DFT results

Compound & System & Theory & Remark & Mean ICOHP of the intact back bonds to Ru before the modification (surface Ru bonded to 1 S of the added atoms) [eV] & Mean ICOHP of the intact back bonds to Ru after the modification (surface Ru bonded to 1 S of the added atoms) [eV] \\
\hline
initially clean Ru(10-10) after adsorption of 4.4 S atoms per nm² & simulation cell with a 0.92 nm² cross-section parallel to the surface & r2SCAN+rVV10 & from a provisional projection; r2SCAN+rVV10's magnetism here may be an artefact & -1.60 & -1.50 \\